Simulation summary

[HSE06] BaScAs [P4/nmm, #129], Pb_As, 1-in-8 replacement: average DOS within approximately ±0.4 eV of the Fermi level = 0.613 states/eV per atom
[r²SCAN+SOC] Ba2CuZn3Sn4 [P-4m2, #115], He_i^0, 30-atom supercell: average DOS within approximately ±0.4 eV of the Fermi level = 0.302 states/eV per atom
[LDA] Y3Ni8Ag [Cm, #8]: average DOS within approximately ±0.4 eV of the Fermi level = 0.868 states/eV per atom
[r²SCAN] Ti [P6/mmm, #191], Pt_Ti (14-fold site), 1-in-36 replacement: average DOS within approximately ±0.4 eV of the Fermi level = 1.044 states/eV per atom
[optPBE-vdW] WOBr2I2 [C2/m, #12], S_Br, x_S = 10%: average DOS within approximately ±0.4 eV of the Fermi level = 0.343 states/eV per atom
[HISS] Rh3Co7 [P-6m2, #187] (remark: doubtful: the cells may be in different spin or electronic states, so their differences needn't come from the stated change): average DOS within approximately ±0.4 eV of the Fermi level = 0.281 states/eV per atom, spin polarization P close to the Fermi level = -9.55 %, maximum spin magnetic moment on a single atom = 2.265 μ_B
[HSE06] Ti3SiO [Cmcm]: average DOS within approximately ±0.4 eV of the Fermi level = 0.295 states/eV per atom
[OFR2] Sc5Co2As [Fmmm, #69], As_Co^0, 32-atom supercell: average DOS within approximately ±0.4 eV of the Fermi level = 0.916 states/eV per atom
[MS-B86bl] Sc4CoNi3 [P4/mmm, #123], Al_Ni (site 2 of 2), 1-in-12 replacement: average DOS within approximately ±0.4 eV of the Fermi level = 0.607 states/eV per atom, spin polarization P close to the Fermi level = 2.39 %, maximum spin magnetic moment on a single atom = 1.067 μ_B
[AM05] Co3Pt5 [P4/mmm]: average DOS within approximately ±0.4 eV of the Fermi level = 1.103 states/eV per atom, spin polarization P close to the Fermi level = -44.24 %, maximum spin magnetic moment on a single atom = 1.935 μ_B
[HSE06] Fe3InPb2 [Cmmm]: average DOS within approximately ±0.4 eV of the Fermi level = 0.369 states/eV per atom, spin polarization P close to the Fermi level = -18.83 %, maximum spin magnetic moment on a single atom = 3.096 μ_B
[PBEsol] V2Pd3 [I4/mmm, #139], Pt_Pd (next to 4 Pd and 8 V), 1-in-15 replacement: average DOS within approximately ±0.4 eV of the Fermi level = 0.953 states/eV per atom
[r²SCAN] Hf2Mn3Fe [R-3m], neutral Hf-on-Fe antisite, 24-atom cell (remark: doubtful: the average over energy may be far from the value at the Fermi level itself, and can even change the other way): average DOS within approximately ±0.4 eV of the Fermi level = 0.893 states/eV per atom
[LDA] Zr4C2PSe [P-6m2, #187]: average DOS within approximately ±0.4 eV of the Fermi level = 0.366 states/eV per atom
[PBEsol] Fe5Co3B8 [Cm, #8]: average DOS within approximately ±0.4 eV of the Fermi level = 0.751 states/eV per atom, spin polarization P close to the Fermi level = -55.26 %, maximum spin magnetic moment on a single atom = 1.076 μ_B
[r²SCAN] Ta4InC2As [P-6m2, #187], Sb_As, 1-in-4 replacement: average DOS within approximately ±0.4 eV of the Fermi level = 0.373 states/eV per atom
[PBEsol] Nb2MnPd9 [P4/mmm, #123], Mn_Pd^0 (site 3 of 4), 24-atom supercell: average DOS within approximately ±0.4 eV of the Fermi level = 0.462 states/eV per atom, spin polarization P close to the Fermi level = -21.76 %, net spin magnetic moment per cell = 11.59 μ_B, maximum spin magnetic moment on a single atom = 4.145 μ_B
[HSE06] Nb2GaC MAX phase [P63/mmc, #194], Si_C, 1-in-8 replacement: average DOS within approximately ±0.4 eV of the Fermi level = 0.355 states/eV per atom
[r²SCAN+SOC] Ta3Mo5 [Cmmm, #65], Mo_Ta^0 (site 2 of 2), 32-atom supercell: average DOS within approximately ±0.4 eV of the Fermi level = 0.519 states/eV per atom
[LDA] Cu4PdO8 [F-43m, #216]: average DOS within approximately ±0.4 eV of the Fermi level = 1.079 states/eV per atom, maximum spin magnetic moment on a single atom = 0.001 μ_B
[PBEsol] V7Pt [Im-3m, #229], Cu_Pt, 1-in-4 replacement: average DOS within approximately ±0.4 eV of the Fermi level = 1.222 states/eV per atom
[PBEsol] WPt2 [Immm, #71], Zn_Pt, 1-in-18 replacement: average DOS within approximately ±0.4 eV of the Fermi level = 0.512 states/eV per atom
[rev-vdW-DF2] TaMoSe4 [C2/m, #12]: average DOS within approximately ±0.4 eV of the Fermi level = 0.557 states/eV per atom
[r²SCAN] Nb2MoCrN4 [Pm, #6], Va_N^0 (next to 3 Cr and 3 Nb), 32-atom supercell: average DOS within approximately ±0.4 eV of the Fermi level = 0.324 states/eV per atom, spin polarization P close to the Fermi level = -1.86 %, net spin magnetic moment per cell = 0.236 μ_B, maximum spin magnetic moment on a single atom = 2.626 μ_B
[PBEsol] Hf5GaSb3 [P63/mcm], Pb substituting for Sb, 1 in 12: average DOS within approximately ±0.4 eV of the Fermi level = 0.414 states/eV per atom
[r²SCAN] body-centered cubic Ta, Mg_Ta, 1-in-32 replacement: average DOS within approximately ±0.4 eV of the Fermi level = 1.205 states/eV per atom
[r²SCAN-L] SrSb2 [P21/m, #11]: average DOS within approximately ±0.4 eV of the Fermi level = 0.240 states/eV per atom
[HISS] Zr2AlFe7Au2 [Pm, #6], widely separated impurity pair (remark: doubtful: the cells may be in different spin or electronic states, so their differences needn't come from the stated change): average DOS within approximately ±0.4 eV of the Fermi level = 0.351 states/eV per atom, spin polarization P close to the Fermi level = -17.11 %, net spin magnetic moment per cell = 35.6 μ_B, maximum spin magnetic moment on a single atom = 3.118 μ_B
[HISS+SOC] TaSi2 [P3112], Sn substituting for Ta, 1 in 9: average DOS within approximately ±0.4 eV of the Fermi level = 0.243 states/eV per atom
[r²SCAN+D3(BJ)] Nb8As3P5 [Cmm2, #35]: average DOS within approximately ±0.4 eV of the Fermi level = 0.237 states/eV per atom
[GFN1-xTB (tight binding)] Zr3TaSe8, neutral Se vacancy (site 3 of 4) in a sheet, 36-atom cell: average DOS within approximately ±0.4 eV of the Fermi level = 0.456 states/eV per atom
[r²SCAN] CuNiO2 [C2/m, #12]: average DOS within approximately ±0.4 eV of the Fermi level = 0.423 states/eV per atom, spin polarization P close to the Fermi level = 93.96 %, maximum spin magnetic moment on a single atom = 1.078 μ_B